Computed values

DFT-r2SCAN gives the 12 O atoms (those within 4 Å of the defect) at an O vacancy (charge +2; the missing O was bonded to 3 Ga; nearest metals Ga at 2.1 Å, Ga at 2.2 Å, Ga at 3.0 Å, Ga at 3.1 Å and Ga at 3.3 Å) in amorphous Ga2O3 (remark: not checked against measurements; a learned potential made the glass; without the cell's charged background, about 0.2 eV higher per unit of positive charge) a mean initial-state chemical shift in O 1s binding energy with respect to the same sites in the defect-free host of 0.46 eV.

DFT-r2SCAN predicts that the recoil ejection of SiCl3 from the surface of Cl/Si(100) at a coverage of 13.5 nm⁻² (substrate initially bare with p(2×2) buckled dimers) (1.18 nm² cell, 0 K, initial velocity along the outward normal given to the whole SiCl3 unit, which is anchored by 1 Si-Si bond and whose Si sits 1.88 Å below the top atom) (remark: Bader's method divides the host's own bonds unreliably) has a q_Bader of the kicked Si (before the kick) of 2.17 e and an average QTAIM charge of the Si atoms directly bonded to it before the impulse of 1.45 e.

DFT-r2SCAN gives interstitial H in ZrSiO4 (space group I41/amd) (charge +1, C1 symmetry, local vibrational mode: the 4th highest of 4, mostly of atoms other than the defect's H, in a phonon gap) (remark: its lab check passed, but had no case like this) a Δω_harm (H→D at the defect) of -8.9 cm⁻¹ and a harmonic isotopic frequency ratio ω_H/ωD (D substituted for the H atom of the defect) of 1.012.

PBEsol ΔSCF on r2SCAN+rVV10 geometries predicts that an N atom (in C4H13N2OSn; bonded to 2 C and Sn, and to In of the surface) of the adsorbed product of the step O-Sn(NMe2)3* + H2O → O-Sn(NMe2)2(OH)* + HNMe2 (earlier: Sn(NMe2)4 binds at O-H and loses NMe2 as HNMe2) on bixbyite (Ia-3) In2O3 with a hydroxylated (111) face carrying bridging OH at an areal density of 3.4 nm⁻² (surface coverage 0.56 nm⁻²) (remark: not checked against measurements; the product may have lower forms) has a ΔEB(N 1s) vs. gas-phase Sn[N(CH3)2]4 (N bonded to 2 C and Sn) of -0.76 eV.

DFT-HSE06 predicts that N on O's site next to N on O's site in theta-Al2O3 (space group C2/m) (charge -1, spin 1/2, on the O site with 3 Al at a mean 1.79 Å and the O site with 3 Al at a mean 1.79 Å, about C2h symmetry, nucleus: O with 3 Al at 1.75 to 1.87 Å, 3.04 Å from the atom with the most spin, mean of 2 alike) (remark: this charge is never the stable one) has an isotropic hyperfine parameter a for ¹⁷O of -2.53 MHz, a ¹⁷O anisotropic HFCC A_aniso (A∥ = A_iso + 2A_aniso) of -1.58 MHz, a ¹⁷O NQCC of 3.99 MHz, a nuclear quadrupole coupling asymmetry η of 0.30, a site spin magnetisation (Voronoi-cell integration) of 0.010 electrons and a local p-channel spin population (PAW-sphere projection) of 0.007 electrons.

optB88-vdW//rev-vdW-DF2 predicts that Al(Me-amd)I2 adsorbed on Ni2Al3(10-11) with Al termination (Me-amd: N,N'-dimethylacetamidinate) (remark: the same calculation in rev-vdW-DF2 missed its lab check on binding energies; an adsorbate has partly split; some starts fell apart, so it may be short-lived) has a harmonic Gibbs free energy of adsorption at 10 Pa and 200 °C of -1.19 eV, a harmonic Gibbs free energy of adsorption at 10 Pa and 300 °C of -0.83 eV and a harmonic Gibbs free energy of adsorption at 10 Pa and 400 °C of -0.48 eV.

HSE06 on r2SCAN geometries gives an In atom (with a share of the trapped electrons; neighbours O at 2.07, 2.16, 2.24 and 2.38 Å; nearest metal In at 2.90 Å; 3.94 Å from the defect) at interstitial H (charge -1; as a hydroxyl; nearest metals Zn at 2.3 Å, Zn at 2.4 Å, Zn at 2.5 Å, In at 2.9 Å and Zn at 2.9 Å) in amorphous In-Ga-Zn-O (In:Ga:Zn = 5:1:6) (remark: such values missed their lab check, which had only other elements; a learned potential made the glass; it may ionize in a larger cell; metals trap two of the electrons, and in HSE06 such forms are almost never as stable as charge +1; includes a lasting rearrangement of the glass) a ¹¹⁵In quadrupolar coupling constant C_Q of -332 MHz and an asymmetry parameter of the nuclear quadrupole interaction of 0.34.

harmonic transition-state theory on RPBE//rev-vdW-DF2 gives HI* decomposition into H* + I* on molybdenum/silicon-terminated tetragonal MoSi2(110) a log₁₀ of the forward rate constant kf (s⁻¹) at 200 °C of 11.4, a log₁₀ of the forward rate constant kf (s⁻¹) at 300 °C of 11.6, a log₁₀ of the forward rate constant kf (s⁻¹) at 400 °C of 11.8, a log10 of the reverse reaction rate per site in s⁻¹ at unit coverages and 300 °C of 1.6 and a log10 of the reactive uptake coefficient per gas-surface collision at T = 300 °C of -1.4.

r2SCAN+rVV10 predicts that a surface O atom (bonded to 3 Hf, and to Si of the adsorbate; 2.5 Å below the adsorbate-free surface's top heavy atom) beside intact adsorbed SiH2 on a-HfO2 (6.7 OH/nm²) (surface coverage 0.84 nm⁻²) (remark: one small patch, and a learned potential made the glass; at best metastable, as a reacted form is lower; a bond of the surface opens) has a shortest O–Hf bond length of 2.07 Å, a longest O-Hf bond distance of 2.32 Å and a surface–adsorbate O–Si bond length of 1.86 Å.

rev-vdW-DF2 predicts that the Cu(111)/double-layer graphene coincidence interface containing Hf (a single solute atom per 0.66 nm², 12:13 in-plane cell ratio, misoriented by 16.1°, graphene strained -1.5%/-1.5%) (remark: the same calculation in r2SCAN missed its lab check; an idealized interface, with no sites tried inside the graphene) has a ΔW_sep per solute atom (Rice-Wang), solute on the Cu fracture surface, negative for embrittlement of 0.53 eV.

r2SCAN ΔSCF on r2SCAN+rVV10 geometries predicts that an O atom (bonded to 2 O) of intact adsorbed O3 on clean In0.5Ga0.5As(110) surface (surface coverage 0.69 nm⁻²) (remark: its lab check passed, but had no case like this; the alloy is an ordered stand-in; at best metastable, as a reacted form is lower; less sure, as electrons probably drifted into a level that the hole pulls down) has a BE(O 1s) relative to E_vac of the surface prior to adsorption (single-line experimental calibration) of 538.08 eV.

TASK predicts that a Ga vacancy holding 2 added H near the Al2SiO5-on-GaN(0001) interface (interface 1 (Al2SiO5 on Ga-polar GaN(0001)), 3.5 Å into the GaN) (remark: one site in one model; shallow levels aren't counted; includes a wider rearrangement of the stack) has a most stable defect charge state with the Fermi energy at the valence-band maximum of GaN of 4 e and a lowest-energy charge state with the Fermi level at the GaN CBM of -1 e.

HSE06 on r2SCAN geometries predicts that an O atom (bonded to 1 In, 1 Ga and 2 Zn at 1.97 to 2.16 Å) in amorphous In-Ga-Zn oxide (In:Ga:Zn = 2:1:2) (defect-free, quenched sample 6) (remark: such values missed their lab check; a learned potential made the glass) has a ¹⁷O C_Q of 3.03 MHz.

DFT-r2SCAN gives a Ga atom (bonded to 4 O; 2.43 Å from the defect) at interstitial H (charge -1; as a hydroxyl; nearest metals Ga at 2.4 Å, Zn at 2.5 Å, Zn at 2.6 Å, Zn at 2.6 Å and Ga at 2.7 Å) in a-Ga-Zn-O (cation ratio Ga:Zn = 2:1) (remark: such values missed their lab check; a learned potential made the glass; metals trap two of the electrons; includes a lasting rearrangement of the glass) a nuclear quadrupole coupling constant C_Q of ⁷¹Ga of 12.2 MHz and an asymmetry parameter of the nuclear quadrupole interaction of 0.85.

transition-state theory with Eckart tunneling on ωB97M-V//ωB97X-D3(BJ) gives Ta(N(CH3)2)5 + SiH2Cl2 → TaH(N(CH3)2)4 + SiHCl2N(CH3)2 (gas phase) (remark: not checked against measurements; overstated, as the saddle lies below the reactants) a common logarithm of the high-pressure limiting rate coefficient in cm³ molecule⁻¹ s⁻¹ at 100 °C of -18.8, a common logarithm of the high-pressure limiting rate coefficient in cm³ molecule⁻¹ s⁻¹ at 200 °C of -18.6, a common logarithm of the high-pressure limiting rate coefficient in cm³ molecule⁻¹ s⁻¹ at 300 °C of -18.4 and a common logarithm of the high-pressure limiting rate coefficient in cm³ molecule⁻¹ s⁻¹ at 400 °C of -18.3.

DFT-r2SCAN predicts that F at the coincidence interface of Ru(0001) with bcc Ta(110) (most stable interstitial site, one solute atom per 0.76 nm², matched at 6:5 surface cells, rotated by 19.5°, Ta strained by 0.2% and -1.8%) (remark: not checked against measurements; an idealized interface, with no sites tried inside the Ta) has an impurity segregation energy with respect to the substitutional position in bulk Ru (negative = attractive) of -3.39 eV.

optB86b-vdW gives a bilayer of BiTeI (I-Bi-Te from the bottom) on BiTeI (Te-Bi-I from the bottom) in AbC BcA stacking (sites lettered from the bottom, anions in capitals) (remark: not checked against measurements) a vacuum-aligned VBM (upper-side vacuum) of -5.638 eV and a conduction band edge Ec relative to the vacuum level on the upper side of -4.203 eV.

HSE06 on r2SCAN geometries gives Si-doped InAlP2 (P-4m2, 1.4×10²¹ cm⁻³, 12.5% of Al sites substituted) (long-range-ordered alloy, regularly spaced neutral dopants, constrained to the pristine r2SCAN cell, no SO coupling) (remark: this method missed its lab check) a calculated band gap change of the undoped host at the same electron concentration in a jellium background of -0.070 eV.

DFT-HSE06 gives the V_Ga–S_N complex in wurtzite gallium mononitride (space group P6_3mc, no. 186) (charge +1, spin 3/2, about C3v symmetry, nucleus: N with 3 Ga at 1.93 to 1.94 Å, with the most spin, mean of 3 alike) (remark: the ground state is unsure) a ¹⁴N A-tensor eigenvalue of smallest magnitude of -0.76 MHz, an intermediate-magnitude principal value of the ¹⁴N hyperfine tensor of -0.76 MHz, a ¹⁴N HFC tensor principal value of greatest magnitude of 38.1 MHz and a core-polarization contribution to the ¹⁴N isotropic hyperfine coupling constant of -13.2 MHz.

ωB97X-D3(BJ) predicts that gaseous MnCp(CO)(OH2)⁻ (quartet, in loosely held pieces, anion of: aqua(carbonyl)(cyclopentadienyl)manganese) has a Hirshfeld charge of the manganese atom of 0.06 e and a Mn Hirshfeld spin population of 3.52.

TASK gives N vacancy close to the GaN(1-100)/Si3N4 interface (site in the amorphous Si3N4 film, 2.5 Å off interface 2, CN = 3 (Si)) (remark: one site in one model; one charge is only metastable; the same calculation in HSE06 missed its lab check) an ε(0/-1) − E_VBM, GaN of 3.59 eV.

DFT-r2SCAN gives an O atom (bonded to 2 In and 1 Ga; 3.83 Å from the defect) at an O vacancy (charge 0; the missing O was bonded to 3 In and 1 Zn; nearest metals Zn at 1.5 Å, In at 2.1 Å, In at 2.1 Å, In at 2.6 Å and In at 3.5 Å) in amorphous In-Ga-Zn oxide (In:Ga:Zn = 2:1:1) (remark: not checked against measurements; a learned potential made the glass; it may ionize in a larger cell; with the core hole its sign may differ) an initial-state ΔBE(O 1s) vs. the O mean in the defect-free film of -0.03 eV and an O 1s BE shift (initial state only, same atom, defective minus pristine) of -0.04 eV.

HSE06 ΔSCF gives an O atom (bonded to 2 Si at 1.61 to 1.64 Å with an angle of 134°; 3.1 Å from the defect's centre; 0.3 Å into the amorphous SiO2 from the interface) at a Si dangling bond (backed by three O) with added OH (charge 0; 2.6 Å into the amorphous SiO2 from the interface) in a stack of SiO2 on (001)-oriented Si (remark: atoms' shifts narrowly missed their lab check; one small model of the interface) a ΔEB(O 1s) relative to the same atom in the defect-free system of 0.16 eV.

r2SCAN on HSE06 geometries predicts that Fe_Mg in rock-salt magnesium monoxide (charge +2, spin 2, about D4h symmetry, nucleus: Fe with 6 O at 1.90 to 2.09 Å, part of the defect and with the most spin) has a site spin magnetisation (Voronoi-cell integration) of 3.447 electrons.

HSE06 on r2SCAN geometries gives a Ga atom (bonded to 4 O at 1.83 to 1.87 Å) in amorphous In-Ga oxide (In:Ga = 1:2) (defect-free, quenched sample 5) (remark: such values missed their lab check; a learned potential made the glass) a nuclear quadrupole coupling constant C_Q of ⁷¹Ga of 27.0 MHz.

transition-state theory on HSE06-D3(BJ)//r2SCAN+rVV10 predicts that the reaction Al(CH3)3(g) + H* → Al(CH3)2* + CH4(g) (exchange with a surface group; the molecule's C atom bonds to the surface group's H atom, and the rest of the molecule stays on the surface) at a surface N adatom on H-covered InN(0001)-2×2 with N adatoms (1.30 nm² cell) (remark: not checked against measurements) has a log10 k_int (k_int in s⁻¹, from an intermediate) at 400 °C of 0.1, a log10 k_int (k_int in s⁻¹, from an intermediate) at 550 °C of 2.5 and a log10 k_int (k_int in s⁻¹, from an intermediate) at 700 °C of 4.1.

DFT-HSE06 gives O vacancy with added N near the amorphous HfO2/amorphous SiO2 interface (model 2) (a-HfO2 side of interface 1, d = 1.0 Å) (remark: one site in one model) a net spin moment of the cell at charge -1 of 0.00 μB, a nearest-neighbor distance of the N atom, to Hf, charge state -1 of 2.008 Å and an IAO partial charge on N (charge state -1) of -0.86 e.

PBE0-D3(BJ)/SMD//B3LYP-D4 predicts that the aqueous Si(OH)3-OSi(OSiH3)3 + H3PO4 reaction (Si–O cleavage, SiO2 cluster model) (associative pathway, 3 additional explicit waters, etchant concentration 1 mol/L) (remark: this method missed its lab check) has a G_rel of the product complex (25 °C, reference: infinitely separated reactants) of 28.4 kJ mol⁻¹.

r2SCAN + Boltzmann transport predicts that AuCu3-type YSn3 (space group Pm-3m) (remark: this method missed its lab check; the phonons aren't converged) has a phonon contribution to the electrical resistivity at 295 K of 28.0 μΩ·cm and a phonon contribution to the electrical resistivity at 373 K of 35.2 μΩ·cm.

DFT-r2SCAN predicts that Cd_C in carbon (space group Fd-3m, no. 227) (spin-polarized, total moment 1 μB at charge state -1 and 0 μB at charge state -2) (remark: this method missed its lab check) has a (−/2−) thermodynamic transition level above the valence band edge of 3.07 eV and a (−/2−) thermodynamic transition level below the conduction band edge of 1.29 eV.

RPBE//rev-vdW-DF2 gives the reaction Pt(CH3)3Cp(g) + 23 O3(g) → Pt(s) + 8 CO2(g) + 23 O2(g) + 7 H2O(g) (remark: this method missed its lab check, putting depositions too far uphill) an electronic energy of reaction of -82.27 eV, a Gibbs free energy of reaction at 200 °C and 1 bar partial pressure of each gas of -91.25 eV, a Gibbs free energy of reaction at 300 °C and 1 bar partial pressure of each gas of -93.22 eV and a Gibbs free energy of reaction at 400 °C and 1 bar partial pressure of each gas of -95.13 eV.

LAK on r2SCAN geometries gives an O atom (bonded to 2 Ga and 2 Zn; 2.53 Å from the defect) at an O vacancy with one H 2.6 Å away (charge -1; as H on metal; the missing O was bonded to 1 Ga and 3 Zn; the metals nearest to the vacant site are Ga at 1.5 Å, Zn at 1.7 Å, Zn at 1.8 Å, Zn at 3.0 Å and Ga at 3.3 Å) in amorphous In-Ga-Zn-O (In:Ga:Zn = 1:3:2) (remark: such values missed their lab check; a learned potential made the glass; metals trap two of the electrons, and in HSE06 such forms are almost never as stable as charge +1; the sign means little, as η is near 1) a ¹⁷O C_Q of 1.57 MHz.